Calculated properties

Within r2SCAN meta-GGA, LiIr (space group P-6m2) (remark: not checked against measurements) is found to have a Fermi surface area summed over both spins of 38.2 Å⁻², a mean Fermi velocity of 8.45 ×10⁵ m/s and a density of states at the Fermi level of 0.573 states/(eV atom).
6R-calcium disilicide was studied in TASK (remark: not checked against measurements), where its Fermi surface area summed over both spins equals 5.89 Å⁻², its mean Fermi velocity equals 6.62 ×10⁵ m/s and its density of states at the Fermi level equals 0.129 states/(eV atom).
Within r2SCAN+SOC, CsCl-type LuPd (remark: not checked against measurements) is found to have a Fermi surface area summed over both spins of 36.0 Å⁻², a mean Fermi velocity of 8.62 ×10⁵ m/s and a density of states at the Fermi level of 0.528 states/(eV atom).
hexagonal Ge$_2$Ni$_3$Sr (space group P6$_3$/mmc) was studied in LAK (remark: not checked against measurements), where its Fermi surface area summed over both spins equals 23.2 Å⁻², its mean Fermi velocity equals 6.31 ×10⁵ m/s and its density of states at the Fermi level equals 0.441 states/(eV atom).
Within LAK, L12 Al3Sc (space group Pm-3m) (remark: not checked against measurements) is found to have a Fermi surface area summed over both spins of 23.2 Å⁻², a mean Fermi velocity of 9.75 ×10⁵ m/s and a density of states at the Fermi level of 0.283 states/(eV atom).
B2 PdCu (space group Pm-3m) was studied in r2SCAN+SOC (remark: not checked against measurements), where its Fermi surface area summed over both spins equals 30.4 Å⁻², its mean Fermi velocity equals 7.00 ×10⁵ m/s and its density of states at the Fermi level equals 0.604 states/(eV atom).
Within DFT (PBEsol), cubic Ga$_2$LiRu (space group Fm$\bar{3}$m) (remark: not checked against measurements) is found to have a Fermi surface area summed over both spins of 35.4 Å⁻², a mean Fermi velocity of 7.77 ×10⁵ m/s and a density of states at the Fermi level of 0.404 states/(eV atom).
Within DFT (PBEsol), L21 MgNi$_2$Sn (remark: not checked against measurements) is found to have a Fermi surface area summed over both spins of 37.6 Å⁻², a mean Fermi velocity of 7.00 ×10⁵ m/s and a density of states at the Fermi level of 0.482 states/(eV atom).
hexagonal B$_2$Co$_3$Zr (space group P6/mmm) was studied in RPBE (remark: not checked against measurements; the lattice has imaginary phonons at 295 K in one or more functionals), where its Fermi surface area summed over both spins equals 30.1 Å⁻², its mean Fermi velocity equals 4.13 ×10⁵ m/s and its density of states at the Fermi level equals 0.613 states/(eV atom).
Within RPBE, fcc calcium (space group Fm$\bar{3}$m) (remark: not checked against measurements) is found to have a Fermi surface area summed over both spins of 24.4 Å⁻², a mean Fermi velocity of 4.99 ×10⁵ m/s and a density of states at the Fermi level of 1.45 states/(eV atom).
orthorhombic C$_2$LuNi (space group Amm2) was studied in RPBE (remark: not checked against measurements; the lattice has imaginary phonons at 295 K in one or more functionals), where its Fermi surface area summed over both spins equals 14.5 Å⁻², its mean Fermi velocity equals 4.55 ×10⁵ m/s and its density of states at the Fermi level equals 0.256 states/(eV atom).
Within r2SCAN meta-GGA, cubic nickel beryllide (NiBe) (space group Pm$\bar{3}$m) (remark: not checked against measurements; the lattice has imaginary phonons at 295 K in one or more functionals) is found to have a Fermi surface area summed over both spins of 40.0 Å⁻², a mean Fermi velocity of 6.61 ×10⁵ m/s and a density of states at the Fermi level of 0.606 states/(eV atom).